Calculated properties

r2SCAN+rVV10 gives the (311) surface of PdAl$_{2}$ in Fm$\bar{3}$m (d$_{slab}$ = 8.9 Å) a γ$_{surf}$ of 1.87 J/m².
DFT (PBEsol) predicts that a 2D form of Hf$_{2}$SnS$_{3}$O$_{3}$ has a m$_{h}$* (harmonic average over directions) of 0.356 m₀.